Simulation summary

harmonic transition-state theory on rev-vdW-DF2 predicts that the surface step MoOF₄* + Si* → MoOF₃* + SiF* on the (110) face of molybdenum (remark: this method missed its lab check on barriers; the saddle is mainly another motion than the bond's breaking) has a 200 °C forward rate constant per site at unit coverages, log10(k/s⁻¹) of 8.1, a 300 °C forward rate constant per site at unit coverages, log10(k/s⁻¹) of 8.9, a 400 °C forward rate constant per site at unit coverages, log10(k/s⁻¹) of 9.5 and a 300 °C reverse rate constant per site at unit coverages, log10(k/s⁻¹) of 1.2.
r2SCAN+rVV10 predicts that the clean p(2×2)-reconstructed Si(100) surface with asymmetric (buckled) dimers after uptake of 8.5 Br atoms/nm² (1.18 nm² supercell) (remark: a rebuilt layer, which a real surface needn't reach) has a mean Bader charge of lifted surface Si bonded to 3 Br from the added atoms, before modification of -0.36 e and a Bader charge after modification (mean), lifted surface Si bonded to 3 added Br of 1.91 e.
HSE06 gives V_O near the SiO₂/Si₃N₄ interface (2.7 Å from interface 1 in a-SiO₂, coordinated by 2 Si) (remark: one site in one model) a total spin magnetization in charge state 0 of 0.00 Bohr magnetons and a d(Si–Si), shortest across the vacancy in the 0 charge state of 2.63 Å.
HISS gives an interstitial N₂ molecule in 1:1:4 amorphous In-Ga-Zn oxide (ratio In:Ga:Zn) (at a site next to a void, relaxing in charge state 0 to molecular N₂ with one N not bonded to any metal and the other bonded to Zn at 2.30 Å, Fermi level at the CBM, relative to N₂ gas) (remark: a learned potential made the glass; not checked against measurements; without dispersion; one site in one model) a formation energy at charge 0 of 0.87 eV.
rev-vdW-DF2 predicts that adsorbed MoNBr₂ on β-phase Mo₂N(001) with a mixed Mo–N termination (remark: some starts fell apart, so it may be short-lived) has a shortest bond between an Mo atom of the adsorbate and an Mo atom of the surface of 2.73 Å, a smallest bond length between Br of the adsorbate and Mo of the surface of 2.67 Å, a smallest bond length between N of the adsorbate and Mo of the surface of 2.05 Å, an intra-adsorbate Mo–Br bond length of 2.55 Å and an intra-adsorbate Mo–N bond length of 1.72 Å.
scalar-relativistic LDA gives the isolated neutral B–I diatomic system (lowest state found, impact parameter b = 0, vs. E_cm) (remark: not checked against measurements) a minimum approach distance at an energy of 1000 eV of 0.4096 Å and a minimum approach distance at an energy of 3000 eV of 0.2574 Å.
r2SCAN predicts that an O atom (bonded to 1 Ga and 3 Zn; 2.81 Å from the defect) at interstitial H (charge -1; as a hydroxyl; nearest metals Ga at 2.4 Å, Zn at 2.5 Å, Zn at 2.6 Å, Zn at 2.7 Å and Ga at 2.9 Å) in amorphous multicomponent oxide with In, Ga and Zn cations in a mole ratio of 1:3:6 (remark: such values missed their lab check; a learned potential made the glass; metals trap two of the electrons, and in HSE06 such forms are almost never as stable as charge +1; includes a lasting rearrangement of the glass) has a C_Q (e²qQ/h) of ¹⁷O of 2.00 MHz and a η_Q of 0.60.
r2SCAN + SOC predicts that Nb2B3 (space group Cmcm) (remark: not checked against measurements) has a ρλ along the a axis at constant λ of 10.9 ×10⁻¹⁶ Ω m², a ρ₀λ product along b (constant mean free path approximation) of 14.5 ×10⁻¹⁶ Ω m², a (ρ₀λ)_c, constant mean free path of 8.65 ×10⁻¹⁶ Ω m² and a (ρ₀λ)_avg, average over transport directions, constant mean free path of 10.9 ×10⁻¹⁶ Ω m².
r2SCAN gives an O atom (bonded to 3 In; to 3 In and 1 Ga without the defect; 2.71 Å from the defect) at an O vacancy (charge 0; the missing O was bonded to 2 In and 2 Ga; nearest metals Ga at 1.5 Å, Ga at 1.7 Å, In at 2.3 Å, In at 2.4 Å and Ga at 3.4 Å) in amorphous In-Ga-Zn oxide (In:Ga:Zn = 4:1:1) (remark: such values missed their lab check; a learned potential made the glass; the structure isn't a minimum in HSE06) a C_Q (e²qQ/h) of ¹⁷O of 4.18 MHz and a η_Q of 0.63.
CCSD(T)//ωB97X-D3(BJ) gives the reaction NI(g) + e⁻ → N⁺(g) + I⁻(g) + e⁻ (remark: not checked against measurements) a minimum energy thermochemically required for the reaction at 0 K of 13.09 eV.
r2SCAN predicts that Sb substituting for Pt at an intrinsic stacking fault (ISF) on (111) in Pt (space group Fm3̄m) has a Q_Bader(Sb), site nearest the fault plane of 1.10 e, a nearest-neighbour distance of Sb at the site closest to the fault plane of 2.802 Å, an antimony Bader net charge away from the fault (bulk-like site) of 1.14 e, a shortest bond length of Sb in the bulk-like region away from the fault of 2.795 Å and a relaxation volume far from the fault of 4.3 Å3.
DD-PBE0 predicts that H_i in a-Ga-Zn-O (Ga:Zn = 1:2) (site-averaged) (remark: a learned potential made the glass; not checked against measurements; leaves out levels buried in the valence band, so may be too shallow; some of its traps are shallow in r2SCAN, and may ionise in a larger cell) has a filled Kohn-Sham defect level relative to the conduction band minimum (charge -1, as a hydroxyl beside two trapped electrons) of -2.23 eV.